Simulation summary

Calculations on monoclinic BaCa<sub>2</sub>O<sub>3</sub> (space group P2/m) with r²SCAN yield a calculated density of 4.51 g cm⁻³, an E<sub>compound</sub> − E<sub>competing</sub> phases of 54 meV/atom and an atomization energy per atom of 5.47 eV atom⁻¹.